Task: estimate the r²SCAN result for the (0 1 0) surface of P2Se2O9 in Cc (outermost layer O (out of SeO2), subsurface SeO (out of SeO2) and PO, from the bulk band edges).
Answer: ionization energy 8.7 eV

Q: What does r²SCAN+rVV10 give for the (1 0 0) surface of SeS2 in P1 (outermost layer S, subsurface S and S, from the bulk band edges)?
A: The ionization energy is 5.8 eV.

Q: What does HSE06 give for the (1 0 0) surface of SrCuTeF in P4/nmm (outermost layer SrCuTeF, subsurface SrCuTeF, from the bulk band edges)?
A: The ionization energy is 3.9 eV.

Q: What does r²SCAN give for the (1 0 1) surface of scheelite-type SrWO4 (outermost layer Sr, subsurface O, from the bulk band edges)?
A: The ionization energy is 6.1 eV.

Task: estimate the HSE06 result for the (0001) surface of Ca10V3O12(PO4)3F2 in P-6 (outermost layer half a layer of Ca, subsurface 3 O and Ca3V3O6F, from the bulk band edges).
Answer: ionization energy 7.4 eV

Q: What does HSE06 give for the (1 1 0) surface of Cu2Al2Te3S in C2 (outermost layer Cu, subsurface Te, from the bulk band edges)?
A: The ionization energy is 5.4 eV.

Q: What does r²SCAN give for the (0 0 1) surface of BaRuO4 in P21/c (outermost layer half a layer of O, subsurface Ba, from the bulk band edges)?
A: The ionization energy is 5.5 eV.

Task: estimate the r²SCAN result for the (10-11) surface of BaAg6F12 in R-3m (outermost layer half a layer of BaF2, subsurface F, from the bulk band edges).
Answer: ionization energy 6.0 eV

Q: What does r²SCAN give for the (0 0 1) surface of SrCu2O3 in Cmmm (outermost layer half a layer of Sr, subsurface Cu2O3, from the bulk band edges)?
A: The ionization energy is 2.0 eV.

Q: What does HSE06 give for the (1 0 0) surface of Ba2ZnSbP in P21/m (outermost layer P, subsurface Ba, from the bulk band edges)?
A: The ionization energy is 3.2 eV.

Task: estimate the r²SCAN result for the (1 0 0) surface of Ca3Ga2As4 in Pnnm (outermost layer half a layer of Ca, subsurface Ga, from the bulk band edges).
Answer: ionization energy 3.6 eV

Task: estimate the HSE06 result for the (112) surface of δ-GeS2 in I41/acd (ending in 0.5 S (out of 5 S) over Ge, 4.5 S (out of 5 S) and 3 S, from the bulk band edges).
Answer: ionization energy 7.5 eV

Task: estimate the r²SCAN result for the (1 1 2) surface of Sr2Cu3O4Cl2 in I4/mmm (outermost layer Cu2O2, subsurface Sr, from the bulk band edges).
Answer: ionization energy 4.4 eV

Q: What does HSE06 give for the (0 2 1) surface of C14H18O12S2Zn in P-1 (outermost layer O, subsurface 3 H, from the bulk band edges)?
A: The ionization energy is 6.9 eV.

Task: estimate the r²SCAN result for the (1 1 1) surface of HP2-SiS2 (outermost layer S, subsurface Si and 4 S, from the bulk band edges).
Answer: ionization energy 7.0 eV

Task: estimate the r²SCAN result for the (01-12) surface of LiCa3OsO6 in R-3c (outermost layer half a layer of LiCa, subsurface O, from the bulk band edges).
Answer: ionization energy 2.8 eV